GaCo3Sc3Ge2 (space group P-62m) by r2SCAN -> shear modulus 72 GPa, Young's modulus 178 GPa
Zr3CsF13 (space group R-3m) by r²SCAN+rVV10 -> volume 15.4 Å³/atom
Mg3InN3 (space group P-31m) by r2SCAN -> density 4.28 g/cm³, energy above competing phases 261 meV/atom, cohesive energy 3.55 eV/atom
NiFe6Mn (space group P-6m2) by r2SCAN -> volume 12.1 Å³/atom
TiSrO2 (space group P4/nmm) by r²SCAN+U -> density 4.74 g/cm³, energy above competing phases 83 meV/atom, states at Fermi level 0.10 per eV per atom
CdScCeH7 (space group Pm) by r²SCAN+rVV10 (remark: the magnetic order is undecided) -> net moment 0.13 μB/atom
orthorhombic FeCsO2 by HSE06 -> net moment 0.00 μB/atom
Ge2TcO6 (space group Pbcn) by HSE06 -> calculated band gap 3.01 eV
ZrAu2NiO4 (space group C2/m) by r²SCAN+U -> energy of formation -1.71 eV/atom
GaSi5 (space group R-3m) by r2SCAN -> volume 20.1 Å³/atom
Tc4Ag3O16 (space group P-4) by r2SCAN -> volume 13.9 Å³/atom
K2Mn7Fe4O22H2 (space group Cm) by r²SCAN+U -> net moment 0.30 μB/atom
TaBF8 (space group P212121) by r2SCAN -> calculated band gap 6.23 eV
YSc3O6 (space group R3) by r2SCAN -> bulk modulus 173 GPa
Ga2SrBaSe5 (space group Pca2_1) by r2SCAN -> volume 28.2 Å³/atom
AlFe5B2 (001) (space group I4/mcm) by r2SCAN -> work function 4.14 eV